Computed values

Compound & System & Functional & Remark & Intensity-weighted mean harmonic frequency [cm^-1] \\
\hline
low-cristobalite SiO2(101) (single-silanol coverage: 4.9 nm⁻²) & band of the bend of OH bonded to Si (3 modes per cell) at the reacting site after the step O-H* + Mo(NMe2)4 → O-Mo(NMe2)3* + HNMe2, in-plane cell area of 1.6 nm² & r²SCAN+rVV10 & such values missed their lab check in r2SCAN+rVV10; the product may have lower forms & 1026 \\